First-principles data

Compound, Space group, System, Functional, Remark, Result
ordered LiSr0.5Ca0.5As, #164, -, GGA-PBEsol, -, hole effective mass (harmonic mean over directions) 0.193 m₀; G_VRH 36.51 GPa; Hill-averaged Young's modulus 86.22 GPa; second-order elastic constant C11 105.1 GPa; second-order elastic constant C12 19.81 GPa
Cu2GeMgSeTe3, #8, -, HSE, -, mean atomic volume 27.1 Å^3/atom
AlN4PZn2, #82, -, r²SCAN, -, electron band mass 0.35 m₀
CrNb7, #65, -, MS1, -, density of states within about 0.2 eV of the Fermi energy 1.304 states/eV per atom
Cs2YbCl4, I4/mmm, -0.75% biaxial strain in the (001) plane, r²SCAN, -, mean atomic volume 35.4 Å^3/atom
Cu3Ni3Sn2, #69, (100)-plane biaxial strain: -1.5%, r²SCAN, -, lowest q = 0 optical phonon frequency ν_opt (minus sign if imaginary) 72.26 cm-1
scandium monogermanide, #63, (001)-plane biaxial strain: +0.8%, LDA, -, density of states within about 0.2 eV of the Fermi energy 0.493 states/eV per atom; average electron speed at the Fermi level 4.506 10⁵ m/s; energy difference ΔE with respect to the unstrained lattice 1.390 meV per atom; ⟨σ∥⟩ (tension positive) 1.673 GPa
AgCdScY, #216, -, PET-OMat-S (machine-learned potential), without LO-TO splitting, ω_max(Γ) 163 cm-1
AgSn2, Fm-3m, -, HISS, -, lowest q = 0 optical phonon frequency ν_opt (minus sign if imaginary) 85.51 cm-1
Hf2N4NbV, #156, fixed Hf2TaNbN4 cell, r²SCAN, -, "ρph(300 K) in the ab plane 96.46 μΩ cm; ρc (phonon-limited, 300 K) 112.3 μΩ cm; EPC constant λ 0.551; mean free path le of conduction electrons at 300 K 2.550 nm"
B4Lu3Y, #8, -, r²SCAN, -, crystallographic density Dx 8.003 g/cc; mean nearest-neighbor separation 2.132 angstrom; a 6.940 angstrom; cell parameter along the b axis 6.327 angstrom; unit cell dimension c 6.448 angstrom; conventional unit cell angle β 105.6 °
CGe8Si, #160, -, PET-OMAD-S (machine-learned potential), -, B0 76 GPa